Crystal; Symmetry; Case; Method; Remark; Result
Ti4CSb2 (001) surface; I4/mmm; slab thickness = 7.0 Å; r2SCAN; -; work function 3.60 eV
PtYMg5; Cmcm; -; SOGGA11; -; D(E) averaged from about 0.4 eV below to about 0.4 eV above E_F 0.484 states/eV per atom
Cs5Br3I2; C2/m; neutral fluorine at an interstitial site (F_i), 30-atom supercell; HSE06; doubtful: the k-mesh, or the interpolation on it, may be too coarse; calculated widest gap in the density of states around E_F 4.835 eV
AuCu14Al; Amm2; neutral Au-on-Cu antisite (site 2 of 7), 48-atom cell, from the pure elements; PBEsol; -; formation enthalpy -0.02 eV
Zn2AgLa (110) surface; Fm-3m; slab thickness = 7.2 Å; HISS; -; calculated E_gap 0.00 eV
Mg2STe; I-42d; -; HSE06; -; heat of formation -1.26 eV per atom
NiTeS; P3m1; sheet, 1 layer; r2SCAN; doubtful: it includes the strain energy of another functional's geometry; heat of formation -0.17 eV per atom
Ba2ZnGa3Al4; C222; -; r2SCAN; -; D(E) averaged from about 0.4 eV below to about 0.4 eV above E_F 0.276 states/eV per atom
HfBaAs2 (11-20) surface; R-3m; slab thickness = 10.0 Å; PBEsol; -; γ_surf 0.91 J/m2
OsBa2H6 (111) surface; Fm-3m; slab thickness = 9.2 Å; HSE06; -; calculated E_gap 2.40 eV
Pb4Mg4S7Se; C2/m; neutral sulfur monovacancy (V_S) (site 4 of 4), pure-element reservoirs, 32-atom supercell; HSE06; doubtful: it includes the strain energy of another functional's geometry; formation enthalpy 2.57 eV
BiPt16Sb; C2/m; -; HSE06; -; calculated E_gap 0.00 eV
NbTa2N3; P6_3/mmc; neutral boron at an interstitial site (B_i), pure-element reservoirs, 48-atom supercell; TM; doubtful: it includes the strain energy of another functional's geometry; formation enthalpy 3.00 eV
La2IrPd; P4/mmm; (110) surface, 10.1 Å film; r2SCAN; -; D(E) averaged from about 0.2 eV below to about 0.2 eV above E_F 0.598 states/eV per atom
Ga3Co4Hf2 (110) surface; C2/m; slab thickness = 11.1 Å; PET-OMat-S (machine-learned potential); -; γ_surf 1.80 J/m2
Ti13Ni2; P-1; (110) surface, 8.3 Å film; r2SCAN; -; γ_surf 2.20 J/m2
Al3Au2Ba (110) surface; C2/m; slab thickness = 8.4 Å; PET-OMat-S (machine-learned potential); -; γ_surf 0.76 J/m2
AlK3O3; C2/m; germanium-on-aluminum substitution (Ge_Al), 1-in-4 replacement; HSE06; -; "calculated widest gap in the density of states around E_F 2.701 eV; calculated highest occupied to lowest unoccupied eigenvalue gap 0.998 eV; net spin magnetisation per cell 1 μB; largest local magnetic moment (spin contribution) 0.120 μB"
Hf3VTe8; R-3m; -; GAM; doubtful: it includes the strain energy of another functional's geometry; heat of formation -0.19 eV per atom
Sc6As2S (110) surface; C2/m; slab thickness = 7.0 Å; HSE06; -; D(E) averaged from about 0.2 eV below to about 0.2 eV above E_F 0.778 states/eV per atom
Ca2GeS4; P2_1; arsenic-on-sulfur substitution (As_S) (site 3 of 4), 1-in-16 replacement; rev-vdW-DF2; -; calculated highest occupied to lowest unoccupied eigenvalue gap 0.480 eV
SbTeCl; P3m1; neutral Te-on-Cl antisite, 27-atom cell; vdW-DF-C09; doubtful: the moment doesn't fit the electron count, so bands are partly filled on this k-mesh; "net spin magnetisation per cell 0.740 μB; largest local magnetic moment (spin contribution) 0.241 μB"
Al6Ni3Pt (11-20) surface; P3m1; slab thickness = 6.1 Å; HSE06; doubtful; D(E) averaged from about 0.2 eV below to about 0.2 eV above E_F 0.371 states/eV per atom
HgCuAgSiS4 (100) surface; I-4; slab thickness = 5.5 Å; HSE06; -; calculated E_gap 2.08 eV